First-principles data

OH-terminated α-cristobalite SiO2(101) with 4.9 OH nm⁻² as single silanols, reaction O-GeH3* + NH3 → O-GeH2(NH2)* + H2 (co-reactant's ligand exchange; following O-H* + Ge2H6 → O-GeH3* + GeH4; the grafted Ge is bonded to one O of the surface; GeH3 = germyl), slab area 1.63 nm² per cell; transition-state theory on HSE06-D3(BJ)//r²SCAN+rVV10 with a CCSD(T) cluster correction (remark: r2SCAN+rVV10 missed its lab check on barriers); log10(k/s⁻¹) from the adsorbed state at 300 °C -6.5; log10(k/s⁻¹) from the adsorbed state at 400 °C -4.0
otherwise unpassivated Ge(001)-(2×1), reaction PCl2* → PCl* + Cl* (decomposition of an adsorbed fragment; the group's Cl moves to a surface Ge atom that is two bonds from its site, and its P atom bonds to a surface Ge atom that is bonded to its site) at neighbouring atoms of two dimers in one row (Ge-PCl2 and Ge-Cl), periodic surface cell, 2.56 nm²; transition-state theory on HSE06-D3(BJ)//r²SCAN+rVV10 (remark: r2SCAN+rVV10 missed its lab check on barriers; a spin crossing wasn't calculated); log₁₀ of the first-order rate constant for barrier crossing at 300 °C, in s⁻¹ 6.2; log₁₀ of the first-order rate constant for barrier crossing at 400 °C, in s⁻¹ 7.2; log₁₀ of the first-order rate constant for barrier crossing at 500 °C, in s⁻¹ 7.9
Si(110), with one H on each top Si atom, etch step OH(g) → OH (on the site's own Si and its neighbour Si), with the surface's Si-Si parted (the first reaction of OH• near the Si-Si back bond of (*Si)(*SiH)2Si(OH)), 1.25 nm² cell; transition-state theory on rev-vdW-DF2//r²SCAN+rVV10 (remark: r2SCAN+rVV10 missed its lab check on barriers; a barrierless path may exist; a lower path may exist; another bond may react more easily; semilocal DFT tends to lower or remove radicals' barriers); log10 of the rate constant for crossing the barrier from the initial state, in s⁻¹, at 25 °C 10.4; log10 of the rate constant for crossing the barrier from the initial state, in s⁻¹, at 250 °C 11.3; log10 of the rate constant for crossing the barrier from the initial state, in s⁻¹, at 600 °C 11.9